Calculated properties

compound & theory & remark & theoretical optical gap E$_{opt}$ from Tauc extrapolation [eV] & refractive index at a wavelength of 633 nm \\
\hline
amorphous Si59Al41 oxynitride with 38% N & r2SCAN with HSE06's shift & a learned potential made the glass & 5.335 & 1.776 \\
Al$_{17.5}$Si$_{10.4}$B$_{7.2}$Mg$_{4.8}$O$_{55.3}$N$_{4.8}$ glass & r2SCAN with HSE06's shift & a learned potential made the glass & 5.915 & 1.624 \\
Hf-Y-O glass (cation ratio Hf:Y = 81:19) & r2SCAN with HSE06's shift & a learned potential made the glass & 5.480 & 2.068 \\
amorphous Hf51Ti39Zr10 oxide & r2SCAN with HSE06's shift & a learned potential made the glass & 4.280 & 2.201 \\